With r²SCAN+rVV10, we obtain for TlInS2-III (P63/mmc) a formation energy of -0.72 eV atom⁻¹. Calculations on Mn3Fe3(PO4)4 (P21) with HSE06 yield a theoretical band gap of 3.94 eV.